Computed values

Ni<sub>5</sub>Sn<sub>2</sub> in P4/mmm, No. 123, fixed Pt<sub>5</sub>Sn<sub>2</sub> cell / HSE06 hybrid DFT / density of states N(E) averaged over approximately E<sub>F</sub> ± 0.2 eV 0.298 states/eV per atom / G<sub>VRH</sub> 24.27 GPa / isotropic Young's modulus in the Voigt–Reuss–Hill (VRH) scheme 57.78 GPa / elastic stiffness constant C<sub>11</sub> 53.92 GPa / elastic stiffness constant C<sub>12</sub> 13.94 GPa / elastic stiffness constant C<sub>13</sub> 21.56 GPa
Fe3Ni in P4/mmm / EAM (force field) / Debye temperature derived from elastic moduli 414.6 K
tetragonal BaTiO<sub>3</sub> in P4mm, No. 99, [110] axis strained uniaxially by -2.4% / CHGNet 0.3.0 (machine-learned potential) / E<sub>strain</sub> 5.042 meV atom⁻¹ / uniaxial stress (tension positive) -4.704 GPa
Ti<sub>2</sub>Ir<sub>2</sub>CoCuAl<sub>2</sub> in P-4m2, No. 115, moments aligned ↑↑↓ / HSE06 hybrid DFT (remark: doubtful) / energy relative to the state initialized with parallel spins 34.84 meV per Co atom
BrI in Cmcm, -3% biaxial strain in the (001) plane, other dimensions held / DFT-LDA / CBM effective mass 0.77 m_e
ScPd<sub>8</sub> in I4/mmm, No. 139 / DFT-LDA (remark: doubtful: it includes the strain energy of another functional's geometry) / formation energy per atom -0.40 eV atom⁻¹
LaGa<sub>2</sub> in P6/mmm, No. 191, [1-100] axis strained uniaxially by -1% / PET-OMat-S (machine-learned potential) / lowest Γ-point phonon frequency excluding acoustic modes (imaginary reported as negative) 51.31 cm^-1
Zr3Ti3C2N4 in Pmm2 / HSE06 hybrid DFT / density of states N(E) averaged over approximately E<sub>F</sub> ± 0.4 eV 0.255 states/eV per atom
VGe in P2<sub>1</sub>3, No. 198 / BEEF-vdW / density of states N(E) averaged over approximately E<sub>F</sub> ± 0.2 eV 0.572 states/eV per atom
3R-TaS<sub>2</sub>, [1-100] axis strained uniaxially by -1% / r2SCAN+D3(BJ) / a 3.299 Å / c 18.32 Å / density 7.023 g/cm^3 / ⟨d<sub>NN</sub>⟩ 2.457 Å / shortest S–neighbor distance in the first coordination shell 2.457 Å / distance from S to its farthest first-shell neighbor 2.468 Å; vs expt.: unstrained TaS2 (2s, P63/mmc): density 6.93 g/cm³ (x-ray); unstrained TaS2 (3R, R3m): a = 3.32, c = 17.9 Å
C<sub>18</sub>H<sub>10</sub>Cl<sub>2</sub> in P-1, No. 2, pressurized to 2 GPa / r2SCAN+D3(BJ)-ATM (remark: doubtful) / CBM effective mass 4.12 m_e
Sr<sub>3</sub>Ni<sub>2</sub>O<sub>5</sub> in Cmmm, No. 65 / SevenNet-l3i5 (machine-learned potential) (remark: doubtful: it relaxed to a cell whose proportions differ from the given one's by over 8%) / lowest Γ-point phonon frequency excluding acoustic modes (imaginary reported as negative) -49.80 cm^-1